When a pair made of a Zn-on-In substitution and an In vacancy defect in cubic indium(III) oxide (charge -1, spin 1/2, on the In site with 6 O at a mean 2.18 Å and the In site with 6 O at a mean 2.19 Å, about C1 symmetry, nucleus: In with 5 O at 2.09 to 2.20 Å, 3.36 Å from the atom with the most spin) is calculated with r²SCAN on HSE06 geometries (remark: the isotropic part lacks core polarization), the A_iso(¹¹⁵In) is -34.7 MHz and the ¹¹⁵In dipolar hyperfine coupling T (A∥ = A_iso + 2T) is 1.31 MHz. When a native O interstitial in InGaZnO₄ (IGZO) in P2/m, no. 10 (Ga and Zn ordered in rows, charge -1, spin 1/2, about Cs symmetry, nucleus: In with 7 O at 2.17 to 2.36 Å, 3.94 Å from the atom with the most spin) is calculated with r²SCAN on HSE06 geometries (remark: this charge is never the stable one; the state is in doubt; the isotropic part lacks core polarization), the A_iso(¹¹⁵In) is -80.5 MHz and the ¹¹⁵In dipolar hyperfine coupling T (A∥ = A_iso + 2T) is 2.08 MHz.